First-principles data

Crystal  System  Theory  Remark  Isotropic hfcc a(³¹P) [MHz]  Axial hyperfine parameter b of phosphorus-31 (with A∥ = a + 2b) [MHz]
gallium(III) phosphide (GaP)  N–Si defect pair (N<sub>P</sub>–Si<sub>Ga</sub>), charge 0, spin 1/2, about Cs symmetry, nucleus: P with 4 Ga at 2.36 to 2.38 Å, 6.13 Å from the atom with the most spin, mean of 2 alike  DD-PBE0 on HSE06 geometries  probably depends on the cell's size; the isotropic part lacks core polarization  85.7  2.70
indium(III) phosphide (InP)  Si–vacancy defect pair (Si<sub>In</sub>–Va<sub>In</sub>), charge -1, spin 1/2, about C1 symmetry, nucleus: P with 3 In at 2.51 to 2.53 Å, 3.95 Å from the atom with the most spin  PBEsol on HSE06 geometries  the isotropic part lacks core polarization; in a test radical the isotropic part was over 25% off the all-electron value  77.7  14.9